Ta3V2CN4 in #156; PET-OMat-S (machine-learned potential); V/N: 10.2 A^3/atom
MnCoPd2Ni2 in #10, +1.5% axial strain in the [010] direction; AM05; N(E) within ~0.2 eV of EF: 1.153 states/eV per atom; spin polarization near EF: -29.56 %; maximum spin magnetic moment on a single atom: 3.245 μB
ThCr2Ge2 in #139, at a pressure of 7.5 GPa; PBEsol; N(E) within ~0.2 eV of EF: 0.782 states/eV per atom; maximum spin magnetic moment on a single atom: 2.078 μB
Fe4IrRhSi2 in #115; PET-OMat-S (machine-learned potential) (remark: without LO-TO splitting); top zone-centre optical mode: 332 cm⁻¹